Relaxed structures from a DFT study of S on P's site at the P core of the 30° Shockley partial in GaP (F-43m)

They can include metastable forms and reference structures, such as a clean host or a free molecule. Learned potentials proposed many of the starting structures, and made any amorphous part.

The defect in the dipole's cell (Ga288P287S, charge +1), relaxed in r2SCAN:
576
Lattice="20.6184 -18.908 0.9328 19.5518 18.908 -0.8187 0 0 15.4207" pbc="T T T"
P 12.016 9.048 -0.343
Ga 27.621 9.825 -0.276
P 16.529 5.892 -0.173
Ga 25.441 6.67 -0.197
P 18.739 9.031 -0.156
P 25.411 9.029 -0.201
Ga 14.262 9.827 -0.223
Ga 20.967 9.813 -0.15
P 14.287 12.19 -0.198
P 21.07 2.742 -0.066
Ga 16.604 3.539 -0.109
Ga 23.289 3.529 -0.091
P 23.223 5.887 -0.144
Ga 18.766 6.673 -0.143
P 20.969 12.174 -0.117
Ga 16.53 12.971 -0.126
Ga 23.189 12.957 -0.144
P 23.213 15.319 -0.072
Ga 21.183 0.385 0.045
P 16.593 15.332 -0.042
Ga 18.834 16.133 -0.017
S 12.466 -0.45 0.141
Ga 14.679 0.423 0.055
Ga 25.829 -2.747 0.23
Ga 12.504 -2.92 0.292
P 28.169 -6.67 0.388
P 30.427 -3.449 0.388
Ga 10.316 -6.074 0.451
Ga 30.409 -5.834 0.48
P 10.332 -3.745 0.456
P 8.069 -6.737 0.571
Ga 5.862 -2.792 0.688
Ga 32.695 -2.701 0.826
P 5.921 -0.412 0.819
Ga 3.765 0.426 0.927
P 39.646 -0.406 1.06
Ga 37.441 0.396 1.118
P 32.87 -0.356 1.228
P 4.06 2.774 1.155
Ga 6.323 3.55 1.218
P 6.383 5.909 1.318
Ga 33.165 3.601 1.441
P 33.2 5.951 1.477
Ga 8.635 6.667 1.5
P 9.216 -0.613 1.61
P 10.996 2.698 1.611
P 30.953 2.885 1.609
Ga 28.759 6.725 1.61
P 28.742 9.074 1.632
Ga 10.894 9.863 1.559
Ga 13.222 3.542 1.747
P 13.163 5.896 1.66
P 26.559 5.9 1.723
Ga 15.404 6.681 1.741
P 15.387 9.041 1.718
Ga 24.3 9.809 1.736
P 17.723 2.748 1.843
P 24.405 2.746 1.839
Ga 26.616 3.537 1.776
P 19.884 5.888 1.793
Ga 22.11 6.67 1.783
P 22.079 9.029 1.773
Ga 17.624 9.822 1.77
P 17.638 12.182 1.804
P 24.294 12.168 1.765
Ga 19.868 12.969 1.821
P 28.887 -0.392 1.882
Ga 24.536 0.387 1.937
Ga 19.952 3.531 1.85
P 19.919 15.331 1.902
Ga 22.144 16.13 1.884
P 15.636 -0.405 2.038
P 22.321 -0.404 1.973
Ga 11.262 0.398 2.046
Ga 17.862 0.396 1.987
P 18.012 -16.143 2.121
Ga 20.233 -15.344 2.089
P 20.235 -3.544 2.109
Ga 15.794 -2.767 2.134
Ga 22.461 -2.76 2.11
P 20.295 -12.983 2.165
Ga 15.863 -12.185 2.222
Ga 22.525 -12.196 2.175
P 15.867 -9.827 2.247
P 22.549 -9.834 2.203
Ga 24.784 -9.051 2.246
Ga 18.088 -9.047 2.204
P 18.068 -6.687 2.19
P 24.778 -6.689 2.22
Ga 20.293 -5.904 2.173
P 13.585 -3.564 2.246
P 26.974 -3.536 2.199
Ga 29.207 -2.71 2.239
Ga 30.941 0.626 2.241
Ga 13.613 -5.939 2.267
Ga 27.015 -5.897 2.289
Ga 9.184 -2.901 2.321
P 29.279 -9.863 2.392
Ga 11.417 -9.083 2.372
P 11.403 -6.727 2.401
P 31.534 -6.666 2.443
Ga 6.955 -5.965 2.513
P 6.971 -3.61 2.563
Ga 7.203 0.402 2.637
Ga 33.787 -5.91 2.652
P 33.84 -3.549 2.735
Ga 36.105 -2.777 2.826
P 2.739 -0.408 2.859
Ga 0.537 0.404 2.916
P 36.34 -0.418 3.028
Ga 34.146 0.361 3.125
P 7.5 2.715 3.131
P 34.249 2.753 3.326
Ga 32.096 6.717 3.425
Ga 9.778 3.444 3.478
Ga 29.886 3.693 3.548
P 9.778 5.832 3.455
P 29.857 6.018 3.539
P 12.016 9.045 3.512
Ga 12.014 6.669 3.564
Ga 14.259 9.83 3.634
Ga 27.631 9.829 3.577
P 14.355 2.748 3.709
P 27.727 2.755 3.697
P 16.53 5.893 3.684
P 23.229 5.89 3.709
Ga 18.765 6.675 3.714
Ga 25.447 6.679 3.656
P 18.742 9.034 3.699
P 25.416 9.038 3.653
Ga 20.971 9.818 3.705
P 14.279 12.196 3.66
P 20.98 12.181 3.737
Ga 16.522 12.972 3.734
Ga 23.204 12.968 3.71
Ga 27.802 0.372 3.826
P 21.074 2.744 3.786
Ga 16.596 3.537 3.753
Ga 23.291 3.53 3.761
P 16.577 15.332 3.823
P 23.256 15.334 3.78
Ga 18.814 16.131 3.842
P 18.996 -0.402 3.908
P 25.604 -0.406 3.904
Ga 14.483 0.405 3.942
Ga 21.208 0.388 3.889
P 21.334 -16.137 4.011
Ga 23.57 -15.338 4.022
Ga 19.119 -2.759 4.027
P 12.245 -0.421 4.041
Ga 16.903 -15.349 4.066
P 16.961 -12.984 4.134
P 23.64 -12.979 4.105
Ga 19.182 -12.196 4.101
P 19.198 -9.833 4.129
Ga 21.426 -9.049 4.127
P 21.41 -6.688 4.109
Ga 16.955 -5.91 4.118
Ga 23.643 -5.908 4.133
P 16.903 -3.549 4.061
P 23.587 -3.549 4.061
Ga 25.819 -2.756 4.093
Ga 25.88 -12.196 4.169
P 25.915 -9.831 4.187
Ga 14.758 -9.056 4.186
P 14.739 -6.698 4.18
P 28.172 -6.666 4.242
P 30.442 -3.445 4.239
Ga 12.433 -2.78 4.153
P 12.545 -9.846 4.268
Ga 28.159 -9.043 4.292
Ga 10.257 -5.911 4.319
Ga 30.414 -5.832 4.333
P 10.219 -3.514 4.333
P 8.059 -6.722 4.427
Ga 5.931 -2.79 4.54
P 6.188 -0.423 4.635
Ga 32.733 -2.733 4.669
Ga 31.01 0.623 4.723
Ga 3.937 0.399 4.751
P 39.583 -0.408 4.931
Ga 37.381 0.399 5.001
P 4.09 2.761 5
P 33.061 -0.413 5.073
Ga 6.343 3.537 5.06
P 6.394 5.901 5.16
Ga 33.186 3.606 5.277
P 33.207 5.955 5.333
Ga 8.642 6.663 5.345
P 30.989 2.869 5.425
Ga 10.894 9.865 5.413
P 10.944 2.675 5.504
P 13.151 5.88 5.519
Ga 28.753 6.733 5.49
P 28.74 9.078 5.495
Ga 13.194 3.515 5.603
Ga 26.607 3.541 5.612
P 19.887 5.889 5.647
P 26.554 5.903 5.578
Ga 15.395 6.673 5.596
Ga 22.112 6.669 5.636
P 15.384 9.035 5.571
P 22.078 9.027 5.628
Ga 17.622 9.818 5.624
Ga 24.299 9.805 5.592
P 24.288 12.162 5.626
P 29.065 -0.342 5.728
P 17.731 2.75 5.695
P 24.398 2.746 5.696
Ga 19.956 3.533 5.704
P 17.64 12.179 5.655
Ga 19.87 12.969 5.672
P 19.925 15.331 5.747
Ga 22.149 16.136 5.724
P 15.672 -0.404 5.834
P 22.296 -0.406 5.843
Ga 17.879 0.396 5.814
Ga 24.502 0.386 5.816
Ga 20.222 -15.341 5.947
P 17.998 -16.141 5.98
P 20.291 -12.98 6.021
Ga 22.52 -12.188 6.031
P 18.065 -6.685 6.05
Ga 20.289 -5.904 6.031
P 20.229 -3.545 5.97
Ga 15.781 -2.762 5.976
Ga 22.454 -2.762 5.969
Ga 15.868 -12.181 6.077
P 15.868 -9.824 6.107
P 22.549 -9.827 6.058
Ga 18.088 -9.045 6.062
Ga 24.786 -9.044 6.102
P 24.785 -6.68 6.075
Ga 13.614 -5.929 6.107
Ga 27.025 -5.884 6.143
P 13.577 -3.567 6.051
P 26.996 -3.518 6.051
Ga 29.235 -2.678 6.087
Ga 11.166 0.373 6.052
P 29.282 -9.866 6.242
Ga 11.417 -9.084 6.195
P 11.406 -6.733 6.192
P 31.531 -6.665 6.299
Ga 6.948 -5.975 6.38
Ga 9.151 -2.888 6.382
Ga 33.782 -5.907 6.517
P 6.947 -3.626 6.457
P 33.828 -3.545 6.614
Ga 36.089 -2.765 6.694
P 2.766 -0.401 6.651
Ga 0.56 0.405 6.724
Ga 7.079 0.414 6.686
P 36.271 -0.402 6.925
Ga 34.059 0.42 7.048
P 7.459 2.741 7.01
P 9.152 -0.594 7.063
P 34.237 2.785 7.193
Ga 9.748 3.472 7.342
P 9.766 5.851 7.315
Ga 32.088 6.723 7.279
Ga 29.893 3.589 7.382
P 29.872 5.949 7.385
Ga 12.009 6.674 7.417
P 12.016 9.048 7.366
Ga 27.619 9.825 7.435
P 27.708 2.772 7.542
P 16.535 5.9 7.537
Ga 25.441 6.669 7.514
P 25.41 9.027 7.51
Ga 14.262 9.827 7.488
P 14.287 12.191 7.513
Ga 27.878 0.419 7.619
P 14.374 2.746 7.557
P 21.07 2.742 7.645
Ga 16.601 3.546 7.601
Ga 23.289 3.529 7.619
P 23.222 5.887 7.566
Ga 18.768 6.677 7.568
P 18.74 9.035 7.555
Ga 20.968 9.815 7.56
P 20.969 12.175 7.594
Ga 16.53 12.972 7.585
Ga 23.188 12.958 7.566
P 23.21 15.318 7.639
P 25.663 -0.394 7.73
P 16.593 15.332 7.668
Ga 18.834 16.134 7.693
P 18.963 -0.399 7.774
Ga 14.626 0.404 7.764
Ga 21.181 0.385 7.756
P 21.341 -16.138 7.856
Ga 16.903 -15.345 7.928
Ga 23.577 -15.34 7.865
P 16.884 -3.543 7.916
P 23.596 -3.542 7.913
Ga 19.103 -2.756 7.884
Ga 25.828 -2.747 7.94
P 12.472 -0.441 7.853
P 16.961 -12.98 7.992
P 23.643 -12.981 7.951
Ga 19.182 -12.194 7.958
Ga 25.885 -12.205 8.016
P 19.201 -9.831 7.985
P 25.916 -9.837 8.039
Ga 14.746 -9.051 8.042
Ga 21.428 -9.046 7.983
P 14.722 -6.69 8.036
P 21.415 -6.686 7.964
Ga 16.942 -5.904 7.975
Ga 23.647 -5.902 7.987
Ga 12.488 -2.808 7.992
P 12.526 -9.827 8.123
Ga 28.158 -9.048 8.144
P 28.169 -6.67 8.097
P 30.427 -3.449 8.098
Ga 10.312 -6.064 8.162
Ga 30.409 -5.834 8.19
P 10.344 -3.747 8.167
P 8.067 -6.74 8.281
Ga 5.858 -2.79 8.399
Ga 32.696 -2.701 8.537
P 5.905 -0.411 8.533
Ga 3.756 0.427 8.639
P 39.646 -0.406 8.771
Ga 37.441 0.396 8.828
P 32.87 -0.356 8.939
P 4.057 2.775 8.865
Ga 6.321 3.549 8.925
P 6.382 5.909 9.027
Ga 33.165 3.601 9.152
P 33.2 5.952 9.188
Ga 8.634 6.669 9.206
P 9.211 -0.601 9.327
P 10.986 2.703 9.332
P 30.953 2.885 9.319
Ga 28.758 6.725 9.32
P 28.742 9.073 9.341
Ga 10.894 9.864 9.269
Ga 13.212 3.541 9.439
P 13.162 5.898 9.368
P 26.559 5.899 9.433
Ga 15.403 6.683 9.449
P 15.387 9.042 9.428
Ga 24.3 9.809 9.446
Ga 26.615 3.536 9.487
P 19.885 5.889 9.503
Ga 22.11 6.67 9.494
P 22.079 9.029 9.484
Ga 17.624 9.823 9.48
P 17.638 12.183 9.514
P 24.293 12.167 9.475
Ga 19.868 12.97 9.532
P 28.887 -0.392 9.592
Ga 24.534 0.387 9.648
P 17.724 2.749 9.551
P 24.405 2.745 9.55
Ga 19.951 3.532 9.56
P 19.919 15.331 9.613
Ga 22.143 16.131 9.595
P 15.649 -0.399 9.743
P 22.319 -0.404 9.685
Ga 11.296 0.383 9.701
Ga 17.863 0.396 9.702
P 18.012 -16.142 9.831
Ga 20.233 -15.344 9.799
P 20.232 -3.543 9.818
Ga 15.778 -2.758 9.844
Ga 22.458 -2.76 9.82
P 20.295 -12.982 9.875
Ga 15.862 -12.183 9.933
Ga 22.525 -12.196 9.885
P 22.549 -9.834 9.913
Ga 18.087 -9.045 9.915
P 18.066 -6.685 9.899
P 24.778 -6.689 9.93
Ga 20.291 -5.903 9.883
P 13.572 -3.561 9.934
P 26.974 -3.536 9.908
Ga 29.206 -2.71 9.949
P 15.866 -9.824 9.958
Ga 24.784 -9.05 9.955
Ga 13.609 -5.925 9.975
Ga 27.015 -5.897 9.999
Ga 9.183 -2.892 10.013
Ga 30.941 0.626 9.951
P 29.279 -9.861 10.101
Ga 11.417 -9.082 10.081
P 11.403 -6.729 10.108
P 31.534 -6.666 10.153
Ga 6.954 -5.964 10.221
P 6.972 -3.61 10.272
Ga 7.21 0.395 10.338
Ga 33.787 -5.91 10.363
P 33.84 -3.548 10.446
Ga 36.105 -2.777 10.537
P 2.735 -0.408 10.572
Ga 0.535 0.404 10.629
P 36.341 -0.418 10.739
Ga 34.147 0.361 10.836
P 7.493 2.713 10.841
P 34.249 2.753 11.036
Ga 32.096 6.717 11.135
Ga 9.763 3.46 11.167
P 9.772 5.844 11.168
P 29.857 6.018 11.249
P 12.016 9.046 11.223
Ga 29.886 3.693 11.258
Ga 12.012 6.67 11.269
Ga 14.259 9.831 11.344
Ga 27.631 9.828 11.286
P 14.351 2.749 11.409
P 27.727 2.755 11.407
P 16.529 5.892 11.392
P 23.229 5.889 11.419
Ga 18.765 6.674 11.423
Ga 25.447 6.678 11.366
P 18.742 9.034 11.409
P 25.415 9.037 11.363
Ga 20.971 9.818 11.415
P 14.279 12.196 11.371
P 20.981 12.181 11.448
Ga 16.522 12.972 11.444
Ga 23.204 12.968 11.42
Ga 27.802 0.372 11.536
P 21.073 2.744 11.497
Ga 16.594 3.536 11.457
Ga 23.291 3.53 11.472
P 16.577 15.333 11.534
P 23.257 15.334 11.491
P 18.997 -0.402 11.623
P 25.604 -0.406 11.614
Ga 14.481 0.405 11.634
Ga 21.209 0.388 11.604
Ga 18.814 16.131 11.553
P 21.333 -16.137 11.722
Ga 23.568 -15.337 11.732
Ga 19.118 -2.759 11.738
Ga 16.904 -15.349 11.776
P 16.961 -12.983 11.844
P 23.639 -12.978 11.816
Ga 19.182 -12.196 11.811
P 19.198 -9.833 11.839
Ga 21.426 -9.049 11.837
P 21.411 -6.688 11.819
Ga 16.955 -5.91 11.829
Ga 23.643 -5.908 11.843
P 16.902 -3.549 11.766
P 23.587 -3.549 11.77
Ga 12.431 -2.778 11.842
Ga 25.819 -2.756 11.803
P 12.237 -0.421 11.755
Ga 25.879 -12.195 11.878
P 25.915 -9.83 11.897
Ga 14.757 -9.053 11.897
P 14.737 -6.693 11.888
P 30.442 -3.445 11.949
P 12.545 -9.846 11.978
Ga 28.158 -9.042 12.002
P 28.172 -6.666 11.952
Ga 10.257 -5.914 12.021
Ga 30.414 -5.831 12.043
P 10.22 -3.518 12.029
P 8.059 -6.723 12.135
Ga 5.933 -2.79 12.246
P 6.192 -0.422 12.342
Ga 32.733 -2.733 12.379
Ga 31.01 0.623 12.432
Ga 3.94 0.399 12.461
P 39.583 -0.408 12.644
Ga 37.38 0.399 12.713
P 4.089 2.761 12.71
P 33.061 -0.413 12.784
Ga 6.34 3.54 12.764
P 6.392 5.903 12.872
Ga 33.186 3.606 12.987
P 33.208 5.955 13.044
P 30.989 2.869 13.136
Ga 8.638 6.669 13.056
Ga 10.894 9.865 13.123
P 10.94 2.696 13.211
P 13.149 5.881 13.229
Ga 28.754 6.733 13.2
P 28.74 9.079 13.205
Ga 13.198 3.518 13.298
Ga 26.607 3.541 13.323
P 26.555 5.904 13.289
Ga 15.396 6.672 13.304
Ga 22.111 6.668 13.347
P 15.383 9.034 13.281
P 22.078 9.027 13.339
Ga 17.622 9.817 13.334
Ga 24.299 9.805 13.302
P 24.289 12.163 13.336
P 29.065 -0.342 13.438
P 17.727 2.747 13.402
P 24.398 2.745 13.406
Ga 19.955 3.531 13.414
P 19.886 5.888 13.357
P 17.64 12.178 13.366
Ga 19.87 12.968 13.382
Ga 22.151 16.135 13.434
P 15.659 -0.412 13.537
Ga 17.878 0.395 13.527
Ga 24.504 0.386 13.528
P 19.926 15.33 13.458
P 22.299 -0.407 13.554
P 17.998 -16.141 13.691
Ga 20.222 -15.341 13.658
P 20.291 -12.98 13.731
Ga 22.52 -12.189 13.742
Ga 20.291 -5.905 13.742
P 13.581 -3.558 13.748
P 20.231 -3.546 13.679
Ga 15.795 -2.77 13.687
Ga 22.456 -2.762 13.679
Ga 11.106 0.387 13.689
Ga 15.868 -12.182 13.787
P 15.869 -9.824 13.816
P 22.549 -9.828 13.768
Ga 18.089 -9.046 13.772
Ga 24.786 -9.044 13.813
P 18.066 -6.686 13.759
P 24.785 -6.681 13.785
Ga 13.615 -5.936 13.818
P 26.996 -3.519 13.761
Ga 29.235 -2.678 13.797
Ga 11.418 -9.086 13.905
P 11.406 -6.732 13.899
Ga 27.025 -5.884 13.853
P 29.281 -9.862 13.954
P 31.531 -6.664 14.01
Ga 6.95 -5.975 14.087
Ga 9.157 -2.899 14.07
Ga 33.782 -5.907 14.228
P 6.95 -3.624 14.166
P 33.828 -3.544 14.324
Ga 36.089 -2.765 14.404
P 2.77 -0.401 14.362
Ga 0.562 0.404 14.436
Ga 7.086 0.419 14.388
P 36.271 -0.402 14.636
P 7.458 2.744 14.718
P 9.168 -0.603 14.773
Ga 34.059 0.42 14.759
P 34.237 2.785 14.903
Ga 9.74 3.48 15.05
P 9.765 5.855 15.027
Ga 32.088 6.722 14.989
Ga 29.894 3.589 15.093
P 29.873 5.949 15.095
Ga 12.01 6.673 15.128
Ga 27.88 0.419 15.33
P 14.359 2.744 15.268
P 27.709 2.772 15.252
P 25.665 -0.394 15.441
P 18.963 -0.401 15.484
P 21.341 -16.138 15.567
Ga 16.903 -15.345 15.639
Ga 23.577 -15.341 15.575
P 16.891 -3.548 15.626
P 23.597 -3.543 15.623
Ga 19.11 -2.759 15.594
P 16.961 -12.981 15.702
P 23.643 -12.981 15.663
Ga 19.183 -12.195 15.669
Ga 25.884 -12.205 15.727
P 19.202 -9.833 15.695
Ga 21.429 -9.048 15.694
P 14.724 -6.692 15.746
P 21.416 -6.687 15.674
Ga 16.947 -5.911 15.685
Ga 23.649 -5.903 15.697
P 12.526 -9.827 15.834
P 25.916 -9.837 15.75
Ga 14.747 -9.055 15.752
Ga 28.158 -9.047 15.857
